ωB97M-V//ωB97X-D3(BJ) predicts that the gas-phase dissociative ionization e⁻ + TeEt2 → TeEt + C2H5⁺ + 2 e⁻ (remark: not checked against measurements) has a thermochemical threshold energy at 0 K of 10.10 eV.
HSE06 on r2SCAN geometries predicts that a Zn atom (bonded to 4 O; 2.65 Å from the defect) at interstitial H (charge +1; as a hydroxyl; nearest metals Ga at 2.5 Å, Zn at 2.7 Å, Zn at 2.7 Å, In at 2.8 Å and Zn at 2.8 Å) in a-InGaZnO4 (cooling rate 3 K/ps) (remark: such values missed their lab check; a learned potential made the glass) has a quadrupole coupling C_Q of ⁶⁷Zn of -25.0 MHz.
r2SCAN+rVV10 gives the reaction Hf(NMe2)4 → HfC8H24N4(H)* (in which the surface's O-H bond parts, with what it took from the surface in brackets; Hf(NMe2)4 = tetrakis(dimethylamido)hafnium) at a full inhibitor layer of hexanethiol (bound by HexSH + OH* → C6H13S* + H2O; 4.2 per nm²) on amorphous HfO2 with 6.7 OH/nm² (1.19 nm² supercell) (remark: one patch of a glass that a learned potential made) a reacting N-H distance at the transition state of 1.61 Å and a reacting O-H distance at the transition state of 1.11 Å.
LDA on r2SCAN geometries predicts that the extrinsic-type stacking fault on the (111) plane of Ir (Fm-3m) (remark: not checked against measurements) has a fault energy of 375 mJ/m².